First-principles data

PBE+D3(BJ) run on LiAgCl2 (R-3m), -1% uniaxial strain along [0001] finished: cell volume per atom = 18.7 Å^3/atom
AM05 run on Sc3Ge2Cl (P-3m1) finished: cell volume per atom = 20.5 Å^3/atom